We ran r²SCAN on the point defect Sb_N in aluminium nitride (μ_tot(q = +6) = 0 μB, μ_tot(q = +5) = 1 μB) (remark: one charge is never the lowest (negative U); an unsure charge correction; such values missed their lab check) and found that its relaxation energy (charge +6, from the geometry of charge +5) is 1.00 eV, its Huang Rhys factor (charge +6, from the geometry of charge +5) is 29, its effective phonon energy (charge +6, along the +6/+5 configuration coordinate) is 29 meV, its relaxation energy (charge +5, from the geometry of charge +6) is 1.08 eV, its Huang Rhys factor (charge +5, from the geometry of charge +6) is 32 and its effective phonon energy (charge +5, along the +6/+5 configuration coordinate) is 29 meV.